Task: estimate the HSE06 (relaxed in HSE06) result for O-vacancy defect in a-InGaZnO4 cooled at 3 K ps⁻¹ (sample #4, 168 atoms) (remark: a learned potential made the glass; not checked against measurements).
Answer: long-range migration barrier from the lowest-energy site, charge state +2 2.13 eV